DFT results

crystal  system  method  remark  result
Si vacancy near the interface of HfO2/SiO2 on Si0.75Ge0.25(001) strained to Si  1.7 Å into the Si0.75Ge0.25 from interface 1, the upper (001) face of Si0.75Ge0.25 against SiO2, at a site bonded to 1 Ge + 3 Si  hybrid DFT (HSE06)  one site in one model; a metastable level; a nearby site is lower; a lower state of another sort isn't counted; includes a wider rearrangement of the stack; not converged with the cell's size; this method missed its lab check  vertical level above valence band of Si0.75Ge0.25 (charge -1 to -2) 1.04 eV; relaxation energy after the vertical transition (charge -1 to -2) 0.15 eV; vertical level above valence band of Si0.75Ge0.25 (charge -2 to -1) 0.71 eV; relaxation energy after the vertical transition (charge -2 to -1) 0.18 eV; mass-weighted displacement ΔQ between the charge states (-1/-2) 2.3 amu^½ Å
Ge vacancy near the interface of coherently strained Si0.75Ge0.25 on a Si(001) substrate  Si0.75Ge0.25 side of interface 1, d = 7.6 Å, NN = 2 Ge + 2 Si  hybrid DFT (HSE06)  one site in one model; one charge is only metastable; this method missed its lab check  vertical level above valence band of Si0.75Ge0.25 (charge +2 to +1) -0.02 eV; relaxation energy after the vertical transition (charge +2 to +1) 0.16 eV; vertical level above valence band of Si0.75Ge0.25 (charge +1 to +2) -0.27 eV; relaxation energy after the vertical transition (charge +1 to +2) 0.09 eV; mass-weighted displacement ΔQ between the charge states (+2/+1) 3.5 amu^½ Å
V_Ge near the SiO2/Si0.75Ge0.25(001) interface with Si0.75Ge0.25 coherently strained to Si  Si0.75Ge0.25 side of interface 1, d = 6.3 Å, NN = 1 Ge + 3 Si  hybrid DFT (HSE06)  one site in one model; a nearby site is lower; a lower state of another sort isn't counted; not converged with the cell's size; this method missed its lab check; includes rebonding  vertical level above valence band of Si0.75Ge0.25 (charge -1 to -2) 1.09 eV; relaxation energy after the vertical transition (charge -1 to -2) 0.34 eV; vertical level above valence band of Si0.75Ge0.25 (charge -2 to -1) 0.51 eV; relaxation energy after the vertical transition (charge -2 to -1) 0.24 eV; mass-weighted displacement ΔQ between the charge states (-1/-2) 3.4 amu^½ Å